[r²SCAN] barium nickel arsenide (Ba3Ni3As4) [C2/m]: calculated density = 5.97 g cm⁻³, E_hull (compound itself excluded from the hull) = 20 meV per atom, cohesive energy E_c = 4.04 eV atom⁻¹, D(E_F) = 0.40 per eV per atom
[PBEsol] TaMoMn4Al2 intermetallic [P4/mmm]: enthalpy of formation = -0.2 eV atom⁻¹
[r²SCAN] tantalum molybdenum nitride (TaMo2N3) [C2/m]: calculated density = 10.09 g cm⁻³, cohesive energy E_c = 6.24 eV atom⁻¹, D(E_F) = 0.335 per eV per atom
[r2SCAN+rVV10] Nb2MoTe4 [P-1]: enthalpy of formation = -0.4 eV atom⁻¹
[r²SCAN] RbCe3HgO7 [C2/m]: calculated minimum vertical gap between the valence and conduction bands = 1.28 eV
[r²SCAN] Ni5Pt6 intermetallic [P1]: compression modulus = 219 GPa
[r²SCAN] cobalt tin germanide (Co2Sn2Ge) [P-3m1]: calculated density = 6.23 g cm⁻³, E_hull (compound itself excluded from the hull) = 82 meV per atom, cohesive energy E_c = 3.93 eV atom⁻¹, D(E_F) = 0.33 per eV per atom
[r2SCAN+U] nickel cobalt molybdenum oxide (Ni2CoMoO6) [Cmmm]: maximum atomic magnetic moment μ_max = 1.75 μ_B, volume magnetization μ_0M = 0.00 T, ferromagnetic stabilization energy relative to the lowest competing magnetic order = -9 meV per magnetic atom
[r2SCAN+rVV10] Al2(CN2)3 [R-3c]: average volume per atom = 10 A^3/atom
[r2SCAN+rVV10] BiMg2Se3F [P-1]: enthalpy of formation = -1.6 eV atom⁻¹
[r2SCAN+U+rVV10] tin molybdenum oxide (SnMo2O6) [C2/c] (remark: the magnetic order is undecided): maximum atomic magnetic moment μ_max = 0.58 μ_B, volume magnetization μ_0M = 0.21 T, Fermi-level spin polarization magnitude = 100 %, ferromagnetic stabilization energy relative to the lowest competing magnetic order = 3 meV per magnetic atom
[r²SCAN] Mn3Fe3Ge2B [P-62m]: average volume per atom = 12 A^3/atom
[r²SCAN] scandium zirconium nitride (ScZrN) [P6_3mc]: average volume per atom = 16 A^3/atom
[r²SCAN] Cs7LiSn8 [Pa-3]: magnetic moment = 0.0 Bohr magnetons per atom
[r²SCAN] barium cerium iridium oxide (Ba4CeIr2O12) [R-3m]: calculated VBM–CBM gap = 0.9 eV
[r²SCAN] BaZn3O4 [P6522]: calculated VBM–CBM gap = 2.0 eV
[r²SCAN] (0001)-oriented BaCa2(AsO4)2 surface [R-3]: surface energy per unit area = 0.6 J m⁻²
[r2SCAN+rVV10] Be3N2 [Ia-3]: compression modulus = 228 GPa
[derived from diffusion Monte Carlo on cohesion (with LDA's fixed nodes) and from the RPA on formation and cohesion (on r2SCAN's orbitals)] rhombohedral tetraaluminium tricarbide: cohesive-energy deficit in the random-phase approximation (RPA) = 0.31 eV atom⁻¹
[r²SCAN] strontium ruthenium oxide (Sr2RuO5) [P4/mcc]: average volume per atom = 15 A^3/atom
[r²SCAN] lanthanum platinum germanide (La2PtGe2) [I4_1md]: calculated VBM–CBM gap = 0.0 eV
[r²SCAN] Ru2CuSi [Fm-3m]: enthalpy of formation = -0.2 eV atom⁻¹
[r2SCAN+rVV10] alpha-manganese monotelluride: calculated density = 6.28 g cm⁻³, E_hull (compound itself excluded from the hull) = 12 meV per atom, cohesive energy E_c = 3.52 eV atom⁻¹ [experiment: density 6 g/cm³ (hexagonal, 298 K), cohesive energy 585 kJ/mol (heats of formation)]
[r2SCAN+rVV10] T2-MgAl2C2: calculated VBM–CBM gap = 2.1 eV